DFT results

With LDA (VWN), we obtain for BaMg$_6$Ag$_2$Au$_2$ in Amm2 (remark: doubtful: it includes the strain energy of another functional's geometry) a ΔH$_{mix}$ relative to BaMg$_6$Ag$_4$ (P$\bar{6}$m2) and BaMg$_6$Au$_4$ (P$\bar{6}$m2) of -11.70 meV/atom.